We ran r2SCAN meta-GGA on Co2Pd6Cu (P-6m2) and found that its ⟨V_Bader⟩(Co) is 11.2 Å³, its ⟨V_Bader⟩(Pd) is 15.4 Å³ and its ⟨V_Bader⟩(Cu) is 11.6 Å³.
When ordered Y2Mg0.5Zn0.5Ru (R-3m, #166) is calculated with r2SCAN meta-GGA, the reflectivity (450 nm) is 45 %, the reflectivity (550 nm) is 49 %, the reflectivity (633 nm) is 43 % and the reflectivity (650 nm) is 44 %.
When MnWF6 (R-3) is calculated with r2SCAN+U, the Curie temp. is 50 K, the mean-field transition temperature TMF is 69 K, the Curie-Weiss temperature θCW is -49 K, the energy width of the spin-wave spectrum is 18 meV, the spin stiffness D is 58 meV Å² and the exchange stiffness parameter is 0.61 pJ/m.
We ran r2SCAN+rVV10 on C7H3BrFNO3 (P21) and found that its rigidity modulus is 7.5 GPa, its Young's modulus is 19.4 GPa, its Poisson's ratio ν is 0.29, its theoretical density is 2.17 g cm⁻³, its inverse volume compressibility is 14.3 GPa and its universal anisotropy is 5.7.
When Na4BeAlSi4O12Cl (I-4, #82) is calculated with r2SCAN meta-GGA, the VB1–VB2 splitting is 0.00 eV.
When Mg4IrPd3 (P4/mmm, #123) is calculated with r2SCAN meta-GGA, the width of the hyperbolic region is 0.00 eV and the average imaginary part of the interband relative permittivity (800–2500 nm) is 31.
When ScRh6Al5 (Cmmm, #65) is calculated with r2SCAN meta-GGA, the ⟨V_Bader⟩(Sc) is 8.9 Å³, the ⟨V_Bader⟩(Rh) is 21.3 Å³ and the ⟨V_Bader⟩(Al) is 5.5 Å³.
When Nd2TiO5 (Pnma, #62) is calculated with r2SCAN meta-GGA, the conduction-band effective mass is 2.70 m_e.
We ran r2SCAN meta-GGA on MgNiIn3 (P21/m, #11) and found that its average Bader charge of Mg is 1.46 e, its average Bader charge of Ni is -0.90 e and its average Bader charge of In is -0.19 e.
We ran r2SCAN+U on WPO5 (P212121, #19) and found that its B/G is 1.44, its P-wave velocity VP is 5.27 km s⁻¹, its vt is 3.16 km s⁻¹, its mean acoustic wave velocity is 3.50 km s⁻¹, its ΘD is 421 K and its κL,min is 1.1 W m⁻¹ K⁻¹.
We ran r2SCAN meta-GGA on Hf5RuZn4 (P4/mmm, #123) and found that its principal EFG component Vzz at the Ru site is -3.43 ×10²¹ V/m², its electric field gradient asymmetry η at the ruthenium nucleus is 0.00, its absolute value of the nuclear quadrupole coupling constant of ruthenium is 38.2 MHz and its highest pure quadrupole resonance frequency of ruthenium is 11.5 MHz.
When Fe3GaN (Cmcm, #63) is calculated with r2SCAN meta-GGA, the net magnetization is 0.51 T and the spin polarization P at the Fermi energy is -21 %.
We ran r2SCAN meta-GGA on Pd6Ag5Al (Cmmm, #65) and found that its ħω_p (intraband, unscreened) is 5.45 eV, its smallest eigenvalue of the unscreened plasma frequency tensor is 5.36 eV, its plasmonic quality factor −ε1/ε2 at 633 nm is 0.52, its total solar absorptance of an opaque surface is 36 %, its luminous transmittance T_lum for a 10 nm thin film is 29 % and its width of the hyperbolic region is 0.00 eV.
We ran r2SCAN meta-GGA on Sr2Pt4CuSb3 (P-4m2, #115) and found that its interband imaginary permittivity ε″ at 3 eV is 9.3 and its interband imaginary permittivity ε″ at 5 eV is 6.3.
When Cs3AgCu2Cl8 (C2/m, #12) is calculated with HSE06 hybrid DFT, the largest sphere-integrated Cu moment magnitude is 0.67 μ_B and the largest sphere-integrated Cl moment magnitude is 0.10 μ_B.
We ran r2SCAN meta-GGA on Ag2Au4Ga (C2/m, #12) and found that its abs. cross section per particle volume (small sphere in water, 400–700 nm) is 23 μm²/μm³ and its abs. cross section per particle volume (small sphere in water, 700–1350 nm) is 2.4 μm²/μm³.
We ran r2SCAN+rVV10 on Ba2Bi4Sb (I4/mmm, #139) and found that its NN Ba–Sb separation is 3.43 angstrom and its shortest Bi–Bi distance is 3.43 angstrom.
When Mg4Ir2In5 (P2/m, #10) is calculated with r2SCAN meta-GGA, the iridium 5d density of states at the Fermi energy per eV per iridium atom is 0.44, the indium 5s density of states at the Fermi energy per eV per indium atom is 0.078 and the indium 5p density of states at the Fermi energy per eV per indium atom is 0.42.
We ran r2SCAN meta-GGA on Pd9AuSn2 (P4/mmm, #123) and found that its optical dielectric constant (real part, 633 nm) is -8.8 and its dielectric loss factor ε″ at 633 nm wavelength is 22.
When Ta3Fe (Pm-3n, #223) is calculated with r2SCAN meta-GGA, the elastic constant C11 is 389 GPa, the elastic constant C12 is 96.4 GPa and the elastic constant C44 is 67.2 GPa.
We ran r2SCAN meta-GGA on SrMgPtGa2 (Imm2, #44) and found that its DOS(EF) (with SOC) is 0.54 per eV per atom.
When CsYZnTe2Se (Cmcm) is calculated with r2SCAN+rVV10, the principal EFG component Vzz at the Se site is 13.4 ×10²¹ V/m² and the electric field gradient asymmetry η at the selenium nucleus is 0.24.
When In3SnBr5 (P212121, #19) is calculated with r2SCAN+rVV10, the c-axis hole mass mh,c is 1.1 m_e, the effective hole mass parallel to a is 1.2 m_e and the effective hole mass parallel to b is 1.6 m_e.
When Ba8Cu3In4N5 (Immm, #71) is calculated with r2SCAN+rVV10, the interband imaginary permittivity ε″ at 3 eV is 11 and the interband imaginary permittivity ε″ at 5 eV is 4.8.
When thorium oxytelluride (P4/nmm, #129) is calculated with r2SCAN meta-GGA, the average Bader charge of Th is 2.45 e, the average Bader charge of O is -1.38 e and the average Bader charge of Te is -1.07 e.
We ran r2SCAN+U on Pu2Cl5 (C2/c, #15) and found that its E_VBM − E_VBM(opposite spin) is 3.60 eV and its opposite-spin conduction band edge above the CBM is 2.24 eV.
We ran r2SCAN meta-GGA on Ca2Ir12Si7 (P-6) and found that its plasma frequency is 1.54 eV, its Fermi-surface rms average of vF is 2.28 ×10⁵ m/s, its figure of merit ρ0λ is 52.7 ×10⁻¹⁶ Ω m², its minimum plasma frequency is 1.00 eV, its largest principal plasma frequency is 2.26 eV and its product of resistivity and electron mean free path along the most favourable axis is 24.4 ×10⁻¹⁶ Ω m².
When SrBe2N2 (I4/mcm, #140) is calculated with r2SCAN meta-GGA, the rigidity modulus is 75.1 GPa, the Young's modulus is 184 GPa, the Poisson's ratio ν is 0.23, the theoretical density is 3.75 g cm⁻³, the inverse volume compressibility is 97.7 GPa and the universal anisotropy is 1.9.
We ran r2SCAN meta-GGA on ThPaN3 (Pnma, #62) and found that its average Bader charge of Th is 2.46 e, its average Bader charge of Pa is 2.57 e and its average Bader charge of N is -1.67 e.
When Y3Mg3ZnGa2 (P-62m, #189) is calculated with r2SCAN meta-GGA, the interband imaginary permittivity ε″ at 3 eV is 9.0 and the interband imaginary permittivity ε″ at 5 eV is 6.8.
We ran r2SCAN+rVV10 on SrCuTaS4 (P21/m) and found that its absolute value of the nuclear quadrupole coupling constant of copper is 16.7 MHz, its highest pure quadrupole resonance frequency of copper is 8.84 MHz, its principal EFG component Vzz at the Ta site is -18.8 ×10²¹ V/m², its electric field gradient asymmetry η at the tantalum nucleus is 0.14, its absolute value of the nuclear quadrupole coupling constant of tantalum is 1441 MHz and its highest pure quadrupole resonance frequency of tantalum is 308 MHz.
We ran r2SCAN+U on CuCrTaO6 (P42nm, #102) and found that its E_f is -2.06 eV/atom.